Computed values

r2SCAN meta-GGA run on Ca2Mn3O8 (calcium manganese oxide) (C2/m, no. 12) finished: ρ_calc = 4.16 g/cm^3, decomposition energy ΔE_d (compound minus competing phases) = -43 meV/atom, atomization energy per atom = 5.34 eV per atom
r2SCAN meta-GGA run on Sc-Mg-Ga compound Sc5MgGa3 (P6_3/mcm, no. 193) finished: ρ_calc = 4.22 g/cm^3, decomposition energy ΔE_d (compound minus competing phases) = 7 meV/atom, atomization energy per atom = 3.91 eV per atom, electronic density of states at the Fermi level N(E_F) = 0.62 per eV per atom
r2SCAN meta-GGA run on Al2Se2S (Imm2) finished: ρ_calc = 3.32 g/cm^3, decomposition energy ΔE_d (compound minus competing phases) = 9 meV/atom, atomization energy per atom = 4.12 eV per atom
DFT (PBEsol) run on Nb5Al2C3 (niobium aluminum carbide) (R-3m, no. 166) finished: ρ_calc = 6.75 g/cm^3, decomposition energy ΔE_d (compound minus competing phases) = -16 meV/atom, electronic density of states at the Fermi level N(E_F) = 0.32 per eV per atom
optB86b-vdW run on K2Cd(CO3)2 (R-3m, no. 166) finished: ρ_calc = 3.52 g/cm^3, decomposition energy ΔE_d (compound minus competing phases) = 6 meV/atom
r2SCAN meta-GGA run on B19 Mg0.5Cd0.5 finished: ρ_calc = 5.47 g/cm^3, decomposition energy ΔE_d (compound minus competing phases) = -20 meV/atom, atomization energy per atom = 1.50 eV per atom, electronic density of states at the Fermi level N(E_F) = 0.27 per eV per atom
HSE06 hybrid DFT run on Y6Pt2C (yttrium platinum carbide) (P2_1/c, no. 14) finished: ρ_calc = 6.98 g/cm^3, decomposition energy ΔE_d (compound minus competing phases) = 14 meV/atom
r2SCAN+rVV10 run on Cs7O2I3 (Cmmm, no. 65) finished: ρ_calc = 4.60 g/cm^3, decomposition energy ΔE_d (compound minus competing phases) = 47 meV/atom, atomization energy per atom = 2.79 eV per atom
r2SCAN meta-GGA run on Li6Hg3Tl (P21/m) finished: ρ_calc = 7.83 g/cm^3, decomposition energy ΔE_d (compound minus competing phases) = 4 meV/atom, atomization energy per atom = 1.62 eV per atom, electronic density of states at the Fermi level N(E_F) = 0.28 per eV per atom
r2SCAN meta-GGA run on CaCdO2 (calcium cadmium oxide) (P4/mmm, no. 123) finished: ρ_calc = 5.74 g/cm^3, decomposition energy ΔE_d (compound minus competing phases) = 2 meV/atom, atomization energy per atom = 4.46 eV per atom
r2SCAN+rVV10 run on HgSnS3 (P21/m) finished: ρ_calc = 5.85 g/cm^3, decomposition energy ΔE_d (compound minus competing phases) = 41 meV/atom, atomization energy per atom = 3.06 eV per atom
r2SCAN+rVV10 run on AgCdAlTe3 (silver cadmium aluminum telluride) (I-42d, no. 122) finished: ρ_calc = 5.51 g/cm^3, decomposition energy ΔE_d (compound minus competing phases) = 6 meV/atom, atomization energy per atom = 3.06 eV per atom
r2SCAN meta-GGA run on Hf3N (hafnium nitride) (P6_322, no. 182) finished: ρ_calc = 13.13 g/cm^3, decomposition energy ΔE_d (compound minus competing phases) = -22 meV/atom, atomization energy per atom = 7.02 eV per atom, electronic density of states at the Fermi level N(E_F) = 0.24 per eV per atom
optB86b-vdW run on Ca3SnSe4 (calcium tin selenide) (R-3m, no. 166) finished: ρ_calc = 4.38 g/cm^3, decomposition energy ΔE_d (compound minus competing phases) = 23 meV/atom
r2SCAN meta-GGA run on MgCdGe2As4 (I-4) finished: ρ_calc = 4.84 g/cm^3, decomposition energy ΔE_d (compound minus competing phases) = 3 meV/atom, atomization energy per atom = 3.01 eV per atom
r2SCAN+U run on Ag2V2O7 (silver vanadium oxide) (P-1, no. 2) finished: ρ_calc = 4.62 g/cm^3, decomposition energy ΔE_d (compound minus competing phases) = 43 meV/atom
r2SCAN+rVV10 run on LaYTe3 (lanthanum yttrium telluride) (Cmcm, no. 63) finished: ρ_calc = 6.03 g/cm^3, decomposition energy ΔE_d (compound minus competing phases) = 5 meV/atom, atomization energy per atom = 5.00 eV per atom
HSE06 hybrid DFT run on NaSr2LaTi4O12 (P-42m, no. 111) finished: ρ_calc = 5.14 g/cm^3, decomposition energy ΔE_d (compound minus competing phases) = 15 meV/atom
r2SCAN+rVV10 run on Mg2Zn3SeS4 (Cm) finished: ρ_calc = 3.54 g/cm^3, decomposition energy ΔE_d (compound minus competing phases) = 34 meV/atom, atomization energy per atom = 3.57 eV per atom
r2SCAN+U run on Co2Te3O8 (C2/c) finished: ρ_calc = 5.46 g/cm^3, decomposition energy ΔE_d (compound minus competing phases) = -25 meV/atom
r2SCAN meta-GGA run on YPd2O4 (I41/a) finished: ρ_calc = 7.34 g/cm^3, decomposition energy ΔE_d (compound minus competing phases) = -20 meV/atom, atomization energy per atom = 5.18 eV per atom, electronic density of states at the Fermi level N(E_F) = 0.34 per eV per atom
r2SCAN+rVV10 run on LaRhTeO6 (P312, no. 149) finished: ρ_calc = 6.33 g/cm^3, decomposition energy ΔE_d (compound minus competing phases) = -40 meV/atom, atomization energy per atom = 5.24 eV per atom
r2SCAN meta-GGA run on Gd3AlO (gadolinium aluminum oxide) (Pm-3m, no. 221) finished: ρ_calc = 7.82 g/cm^3, decomposition energy ΔE_d (compound minus competing phases) = 20 meV/atom, atomization energy per atom = 5.13 eV per atom, electronic density of states at the Fermi level N(E_F) = 0.36 per eV per atom
r2SCAN meta-GGA run on ordered Sn0.75Si0.25O2 (P3_221, no. 154) finished: ρ_calc = 4.55 g/cm^3, decomposition energy ΔE_d (compound minus competing phases) = 320 meV/atom, atomization energy per atom = 4.94 eV per atom
r2SCAN+rVV10 run on Y2GeO2 (I4/mmm, no. 139) finished: ρ_calc = 5.02 g/cm^3, decomposition energy ΔE_d (compound minus competing phases) = 190 meV/atom, atomization energy per atom = 6.40 eV per atom, electronic density of states at the Fermi level N(E_F) = 0.35 per eV per atom
r2SCAN+D4 run on Bi2Ge2Se5 (P-3m1, no. 164) finished: ρ_calc = 6.70 g/cm^3, decomposition energy ΔE_d (compound minus competing phases) = 44 meV/atom
r2SCAN meta-GGA run on TbFeB (terbium iron boride) (Pnma, no. 62) finished: ρ_calc = 8.05 g/cm^3, decomposition energy ΔE_d (compound minus competing phases) = 151 meV/atom, electronic density of states at the Fermi level N(E_F) = 0.58 per eV per atom
r2SCAN meta-GGA run on Ba3Ga4O9 (barium gallium oxide) (P-1, no. 2) finished: ρ_calc = 5.17 g/cm^3, decomposition energy ΔE_d (compound minus competing phases) = -19 meV/atom, atomization energy per atom = 5.22 eV per atom
r2SCAN meta-GGA run on Fe-Co-Ga compound Fe2Co3Ga (P-3m1, no. 164) finished: ρ_calc = 8.68 g/cm^3, decomposition energy ΔE_d (compound minus competing phases) = -5 meV/atom, atomization energy per atom = 4.64 eV per atom, electronic density of states at the Fermi level N(E_F) = 0.19 per eV per atom
r2SCAN+rVV10 run on Y4CuTe8 (Pc) finished: ρ_calc = 6.30 g/cm^3, decomposition energy ΔE_d (compound minus competing phases) = 25 meV/atom, atomization energy per atom = 4.47 eV per atom, electronic density of states at the Fermi level N(E_F) = 0.14 per eV per atom
r2SCAN meta-GGA run on Sc2AlB2 (scandium aluminum boride) (Cmmm, no. 65) finished: ρ_calc = 3.42 g/cm^3, decomposition energy ΔE_d (compound minus competing phases) = 41 meV/atom, atomization energy per atom = 5.49 eV per atom, electronic density of states at the Fermi level N(E_F) = 0.26 per eV per atom
r2SCAN meta-GGA run on Pr-Pd-Ag compound PrPd4Ag (F-43m, no. 216) finished: ρ_calc = 10.28 g/cm^3, decomposition energy ΔE_d (compound minus competing phases) = -3 meV/atom, electronic density of states at the Fermi level N(E_F) = 0.78 per eV per atom